ScInPo2 (space group #164) / PBEsol / volume: 31.9 Å³ per atom
K2PdF3Cl (space group Amm2) / SevenNet-0 (machine-learned potential) / volume: 21.0 Å³ per atom
C6H7NO3 (space group #11), at 3 GPa / r2SCAN+D3(BJ) / lattice constant a: 5.559 Å / lattice constant b: 5.691 Å / lattice constant c: 8.494 Å / density: 1.748 g/cm³ / mean distance to the nearest neighbour: 1.170 Å / shortest distance from O to its first shell of neighbours: 1.214 Å
Mo3PtS4Te4 (space group P2/m) / vdW-DF-cx / density of states within about 0.4 eV of the Fermi level: 0.437 states/eV per atom
SrWAs3 (space group #12) / PET-OMAD-S (machine-learned potential) (remark: without LO-TO splitting) / top optical phonon: 290 cm⁻¹
NiRu3Co2 (space group #38) / SevenNet-l3i5 (machine-learned potential) / volume: 12.6 Å³ per atom
Mn2FePtNi8 (space group #8), +0.8% biaxial strain in the (100) plane / HSE06 / calculated band gap: 0.00 eV
MnAl6Ge2 (space group P-62m) / HSE06 / lowest optical phonon at the zone centre (negative if imaginary): 103.3 cm⁻¹